| formula | symmetry | theory | remark | formation energy [eV/atom] |
|---|---|---|---|---|
| CsPbCl3 | Pnma | DFT (PBEsol) | - | -1.6 |
| tetragonal Ti2ZrHfO8 | P422, tetragonal | r2SCAN meta-GGA | doubtful: it includes the strain energy of another functional's geometry | -3.6 |
| monoclinic Ni8PdPtFe2 | Pm, monoclinic | DFT (PBE) | - | -0.1 |
| rhombohedral SrGeS3 | R3m, rhombohedral | rev-vdW-DF2 | - | -0.7 |
| CdZnS2 | F-43m | DFT-LDA | - | -0.8 |
| NbMoSSe3 | P3m1 | r2SCAN+rVV10 | doubtful: it includes the strain energy of another functional's geometry | -0.9 |
| trigonal HfSTe | P-3m1, trigonal | PBE+D3(BJ) | - | -1.1 |
| tetragonal GaBP2 | P-4m2, tetragonal | PET-OMAD-S (machine-learned potential) | - | -0.2 |